| formula | symmetry | case | theory | remark | result |
|---|---|---|---|---|---|
| Ca3Cu2 | Immm | - | DFT-PBEsol | - | E_form -0.03 eV/atom |
| CaYPt2 | P4/mmm | -0.75% uniaxial deformation along [001] | DFT-PBEsol | without LO-TO splitting | highest phonon wavenumber at q = 0 (without LO–TO splitting) 241 cm⁻¹ |
| Hg4SSe2Te | R3m | - | hybrid DFT (HSE06) | - | cell volume per atom 30.0 A^3/atom |
| AgTaSe3 | Cmcm | - | DFT (r2SCAN) | - | crystal density 8.163 g/cm3; ⟨d_NN⟩ 2.619 Å; a 3.544 Å; b 14.70 Å; cell parameter along the c axis 8.213 Å; average distance from the Se site to its first coordination shell 2.958 Å |
| PbHg4Se5 | I-4m2 | - | DFT (r2SCAN) | - | cell volume per atom 31.4 A^3/atom |
| Rh3Zn5 | Cmmm | - | r2SCAN+SOC | - | cell volume per atom 13.4 A^3/atom |
| Li2LaLuTe4 | P2/m | - | PET-MAD-S 1.6 (machine-learned potential) | - | E_form -1.53 eV/atom |
| CsBeP | P-6m2 | - | DFT-PBEsol | without LO-TO splitting | highest phonon wavenumber at q = 0 (without LO–TO splitting) 587 cm⁻¹ |